CN adsorbed on hydroxylated α-cristobalite SiO$_2$(101) with 4.9 single Si–OH groups per nm², coverage 0.61 per nm², reacted: CHNO (with OH from the surface, on Si) by RPBE-D3//r2SCAN+rVV10 (remark: the same calculation in r2SCAN+rVV10 missed its lab check; other products may be lower) → reactive adsorption energy from the gas (negative if exothermic) -1.45 eV
C$_2$H$_4$ adsorbed on CH$_3$-terminated Si(111), with one CH$_3$ on each top Si atom, coverage 0.87 per nm², reacted: C3H7 (with CH3 from the surface, on Si) by rev-vdW-DF2//r2SCAN+rVV10 (remark: not checked against measurements; other products may be lower) → reactive adsorption energy from the gas (negative if exothermic) -0.83 eV